Simulation summary

Compound  Space group  System  Functional  Remark  Specific surface energy [J m⁻²]
Pd<sub>3</sub>Ca<sub>6</sub>SrO<sub>12</sub>(1 0 -1) slab  P1  -  DFT-r2SCAN  -  0.95
CaIn4Sn4  I4/mmm  (210) surface  DFT-r2SCAN  -  0.36
Mo<sub>2</sub>BaNa<sub>2</sub>O<sub>8</sub>(1 0 0) slab  C2/c  -  DFT-r2SCAN  -  0.20
SbTeBr(1 0 0) slab  Pnma  -  r²SCAN+D4  -  0.19
K2Sr6Cd7Ge39  R3  (10-10) surface  r²SCAN+rVV10  perhaps lowered by a distortion  0.81
GeSi4C5  I-4  (121) surface  DFT-r2SCAN  may be polar  3.56
Pd<sub>3</sub>ZnSe<sub>4</sub>(1 1 0) slab  P-43n  -  DFT-r2SCAN  -  0.79
AuLiGe<sub>2</sub>Cl<sub>6</sub>(2-1-13) slab  R-3  -  DFT-r2SCAN  perhaps lowered by a distortion  0.07
CuAsTe(1 1 2) slab  C2/c  -  r²SCAN+rVV10  -  0.46
Rb2Ba2Mg7Ga4F24  P-3m1  (01-12) surface  DFT-r2SCAN  -  0.49
Hf<sub>2</sub>ON<sub>2</sub>(01-12) slab  P-3c1  -  DFT-r2SCAN  -  1.68
Sn<sub>2</sub>LaBaO<sub>6</sub>(0001) slab  R32  -  r²SCAN+rVV10  -  0.27
Hf<sub>3</sub>RbCs<sub>2</sub>Ge<sub>3</sub>SbO<sub>16</sub>(1 0 0) slab  Pc  -  DFT-r2SCAN  may be polar  0.74
RbSbS2  C2/c  (001) surface  r²SCAN+rVV10  -  0.23
Sc<sub>5</sub>GeSe<sub>5</sub>(2 0 -1) slab  C2/m  -  DFT-r2SCAN  -  0.61
Re<sub>2</sub>Pb<sub>2</sub>O<sub>9</sub>(1 0 0) slab  P-1  -  DFT-r2SCAN  -  0.13